DFT results

| formula | symmetry | method | electron DOS effective mass [m_0] | conduction band effective density of states Nc at 300 K [per cm³] | energy of the next conduction band above the lowest one [eV] | effective hole mass [m_0] | density of states effective mass of holes [m_0] | Nv at 300 K [per cm³] | measured |
|---|---|---|---|---|---|---|---|---|---|
| h-BN-type ZnO | P6₃/mmc, #194 | r²SCAN | 0.22 | 2.5e+18 | 4.09 | 1.1 | 6.2 | 3.8e+20 | ZnO (P63mc): hole mass 0.59 m_e (overall value) |